DFT results

## H transfer to the surface (SiH3CH3* → SiH2CH3* + H*) on the Si-terminated (112) slab of tetragonal WSi2 with a preadsorbed Br layer of 6.4 atoms nm⁻², 1.24 nm² surface supercell
rev-vdW-DF2 results
remark: the layer has a lower arrangement that the search missed; the surface itself rearranges
d(Si–H) at the transition state for the bond being cleaved: 1.88 Å
ν‡ (magnitude of the imaginary frequency, fixed slab): 67 1/cm
net adsorbate charge at the transition state from Bader analysis: -0.13 e
change in forward activation energy on including zero-point energy: -0.01 eV

## the reaction SiH3N(CH3)2* → SiH2N(CH3)2* + H* on Si-terminated C54-TiSi2(111) precovered with 8.8 CH3 per nm², 1.36 nm² cell
rev-vdW-DF2 results
remark: the barrier may be far too high, as the path may not begin at the reactant's lowest pose; the surface itself rearranges; the layer rearranges into a higher form than its reference, and a lower one may exist; may include a further rebuilding of the surface
d(Si–H) at the transition state for the bond being cleaved: 2.04 Å
ν‡ (magnitude of the imaginary frequency, fixed slab): 410 1/cm
net adsorbate charge at the transition state from Bader analysis: -0.46 e
change in forward activation energy on including zero-point energy: -0.04 eV